- rhombohedral Ag3AsSe3 (space group R3c, no. 161): hybrid DFT (HSE06) theoretical min. direct gap 1.88 eV
- tetragonal RuCsSiO5 (space group P4/nmm, no. 129): DFT (r2SCAN) theoretical min. direct gap 1.28 eV